First-principles data

InGaZnO4 in a low-density amorphous state at 5.53 g/cm³, Zn atom (neighbours O at 1.95 and 2.02 Å; H at 1.75 Å; nearest metal In at 2.54 Å; 1.55 Å from the defect) at an O vacancy holding one H (charge -1; as H on metal; the missing O was bonded to 2 In, 1 Ga and 1 Zn; nearest metals Zn at 1.6 Å, In at 2.0 Å, In at 2.7 Å, Ga at 3.3 Å and Zn at 3.4 Å) by LAK ΔSCF on r²SCAN geometries (remark: not checked against measurements; a learned potential made the glass; metals trap two of the electrons, and in HSE06 such forms are almost never as stable as charge +1; includes a lasting rearrangement of the glass; without the cell's charged background, about 0.2 eV higher per unit of positive charge) → ΔEB(Zn 2p) with respect to the pristine-film Zn average 0.15 eV